DFT results

Rh2AgGa2 in P4/mbm, no. 127
functional: r2SCAN meta-GGA
interband ε2 (3 eV): 7.4
interband ε2 (5 eV): 7.3

Pd2InSn in Pmmn, no. 59
functional: r2SCAN meta-GGA
interband ε2 (3 eV): 10
interband ε2 (5 eV): 5.6

Sc2PtAu6 in C2/m, no. 12
functional: r2SCAN meta-GGA
interband ε2 (3 eV): 14
interband ε2 (5 eV): 8.1

AgTe2O6 in P-31m, no. 162
functional: r2SCAN meta-GGA
interband ε2 (3 eV): 2.3
interband ε2 (5 eV): 1.4

ordered LaIn1.5Ga0.5 in Pmm2, no. 25
functional: r2SCAN meta-GGA
interband ε2 (0.5 eV): 11
interband ε2 (0.75 eV): 9.2
interband ε2 (1 eV): 16
interband ε2 (1.25 eV): 28
interband ε2 (1.5 eV): 29
interband ε2 (2 eV): 15

Ca3PtIn3Ge2 in P-62m
functional: r2SCAN meta-GGA
interband ε2 (0.5 eV): 4.7
interband ε2 (0.75 eV): 11
interband ε2 (1 eV): 17
interband ε2 (1.25 eV): 24
interband ε2 (1.5 eV): 29
interband ε2 (2 eV): 24

titanium(III) sulfide in P21/m, no. 11
functional: r2SCAN meta-GGA
interband ε2 (3 eV): 6.5
interband ε2 (5 eV): 7.9

SrCu5P2 in Immm, no. 71
functional: r2SCAN meta-GGA
interband ε2 (0.5 eV): 31
interband ε2 (0.75 eV): 29
interband ε2 (1 eV): 15
interband ε2 (1.25 eV): 7.9
interband ε2 (1.5 eV): 6.0
interband ε2 (2 eV): 5.8

Y2RhAuAl4 in Amm2, no. 38
functional: r2SCAN meta-GGA
interband ε2 (3 eV): 12
interband ε2 (5 eV): 9.1

Sc2Mg2CuAuZn2 in P-4m2, no. 115
functional: r2SCAN meta-GGA
interband ε2 (3 eV): 12
interband ε2 (5 eV): 7.8

ScZrGe4 in Amm2, no. 38
functional: r2SCAN meta-GGA
interband ε2 (3 eV): 19
interband ε2 (5 eV): 13

Ba4SbAs2 in I-42d, no. 122
functional: r2SCAN+rVV10
interband ε2 (0.5 eV): 18
interband ε2 (0.75 eV): 11
interband ε2 (1 eV): 4.1
interband ε2 (1.25 eV): 1.1
interband ε2 (1.5 eV): 0.70
interband ε2 (2 eV): 2.2

CaCu4Sb2 in R-3m, no. 166
functional: r2SCAN meta-GGA
interband ε2 (0.5 eV): 12
interband ε2 (0.75 eV): 7.7
interband ε2 (1 eV): 7.8
interband ε2 (1.25 eV): 6.9
interband ε2 (1.5 eV): 10
interband ε2 (2 eV): 20

MgZr2Pt in P4mm, no. 99
functional: r2SCAN meta-GGA
interband ε2 (0.5 eV): 26
interband ε2 (0.75 eV): 29
interband ε2 (1 eV): 43
interband ε2 (1.25 eV): 47
interband ε2 (1.5 eV): 37
interband ε2 (2 eV): 23

AgGa4 in Imma, no. 74
functional: r2SCAN meta-GGA
interband ε2 (0.5 eV): 172
interband ε2 (0.75 eV): 106
interband ε2 (1 eV): 72
interband ε2 (1.25 eV): 57
interband ε2 (1.5 eV): 45
interband ε2 (2 eV): 24

ScIn7 in Fm-3m, no. 225
functional: r2SCAN meta-GGA
interband ε2 (0.5 eV): 202
interband ε2 (0.75 eV): 103
interband ε2 (1 eV): 63
interband ε2 (1.25 eV): 46
interband ε2 (1.5 eV): 35
interband ε2 (2 eV): 23